DFT results

- Mg4CaSi3 (P4/mmm): r2SCAN bare plasma frequency ω_pl 2.00 eV, rms Fermi velocity ⟨v_F²⟩^(1/2) 4.20 ×10⁵ m/s, ρ_0 × λ 55.3 ×10⁻¹⁶ Ω m², minimum unscreened plasma frequency 1.83 eV, maximum Drude plasma frequency 2.07 eV, ρλ along the most favorable axis 50.3 ×10⁻¹⁶ Ω m²